Simulation summary

Q: What does r²SCAN+rVV10 give for the ligand transfer F* + SiHCl3 → Cl* + SiHFCl2, which hands Cl to a top Zn atom (originally bonded to 4 F and 1 O) on fluorinated (10-10) facet of wurtzite-phase ZnO carrying 11.9 F per square nanometre (1.34 nm² cell) (remark: the saddle covers only a later part of the step; the surface is metastable, as it has a lower form)?
A: The chlorine-zinc distance in the transition-state geometry, for the bond that forms is 3.12 Å, the silicon-fluorine distance in the transition-state geometry, for the bond that forms is 1.77 Å, the interatomic Si-Cl distance in the activated complex (bond cleaved by the reaction) is 2.89 Å and the lower bound on the magnitude of the transition-state imaginary frequency is 70 1/cm.